Computed values

| Formula | Symmetry | Case | Method | Remark | Result |
|---|---|---|---|---|---|
| α-cristobalite SiO2(101) with 4.9 single silanols per nm² | - | etch step (*NH)(*O)2SiF + HF(g) + NH3(g) → (*NH)(*O)SiF2 + *OH + NH3(g) (HF breaking the Si-O back bond, with NH3 as the proton's relay; NH in place of one of the site's O neighbours), 1.63 nm² cell | rev-vdW-DF2//r²SCAN+rVV10 | r2SCAN+rVV10 missed its lab check on barriers; a barrierless path may exist; a lower adsorbed state, with the proton already passed, may exist; the saddle may be that of another motion | activation energy Ea with respect to the adsorbed reactant state 1.19 eV |
| InSb | #216 | anti-phase boundary on the (110) plane, after a lateral shift from the ideal structure, 2% in-plane biaxial compressive strain | PBEsol on r²SCAN geometries | not checked against measurements | fault energy per unit area 200 mJ/m² |
| single gas-phase pair of neutral C and Ne atoms | - | most stable electronic state found, E = 0 for the dissociated atoms | scalar-relativistic CCSD(T) | not checked against measurements | interaction potential at an internuclear distance of 2.2 Å 0.130 eV; interaction potential at an internuclear distance of 2.4 Å 0.048 eV |
| low-density a-InGaZnO4 model with ρ = 5.53 g·cm⁻³ | - | 24 In atoms, quenched sample no. 3, free of defects | r2SCAN | not checked against measurements; a learned potential made the glass | SD over atoms of the In 1s chemical shift (initial state) 0.22 eV; most negative In 1s core-level binding-energy shift from the average (initial-state approximation) -0.26 eV; highest initial-state In 1s binding energy minus the mean for the same atoms 0.52 eV |
| amorphous HfO2 film surface with an areal OH density of 6.7/nm² | - | reaction O-H* + MoCl5 → O-MoCl4* + HCl at a full inhibitor layer of ethanol (bound by EtOH + OH* → C2H5O* + H2O; 5.9 per nm²), in-plane cell area 1.19 nm² | HSE06-D3(BJ)//r²SCAN+rVV10 | not checked against measurements; one patch of a glass that a learned potential made | reaction energy from the separated reactants to the separated products -0.75 eV |
| reaction WOCl4(g) + 5/2 Si2H6(g) → WSi2(s) + 2 SiCl2(g) + SiO(g) + 15/2 H2(g) | - | - | rev-vdW-DF2 | this method missed its lab check, putting depositions too far uphill | ΔE_rxn (electronic) 0.61 eV; ΔG_rxn (200 °C, each gas at 1 bar) -3.69 eV; ΔG_rxn (300 °C, each gas at 1 bar) -4.49 eV; ΔG_rxn (400 °C, each gas at 1 bar) -5.30 eV |
| amorphous phase of In-Ga-Zn-O with 2:1:3 cation stoichiometry | - | O atom (bonded to 1 In and 3 Zn; 3.59 Å from the defect) at an O vacancy (charge 0; the missing O was bonded to 2 In, 1 Ga and 1 Zn; nearest metals In at 1.9 Å, In at 2.2 Å, Ga at 2.4 Å, Zn at 3.0 Å and Zn at 3.4 Å) | HSE06 on r²SCAN geometries | such values missed their lab check; a learned potential made the glass; includes a lasting rearrangement of the glass | oxygen-17 quadrupolar coupling C_Q -1.83 MHz |
| reaction CF3CO(g) + e⁻ → CF2CO(g) + F⁻(g) | - | parent molecule: trifluoroacetyl radical | ωB97M-V//ωB97X-D3(BJ) | not checked against measurements | reaction threshold energy from thermochemistry at 0 K 0.50 eV |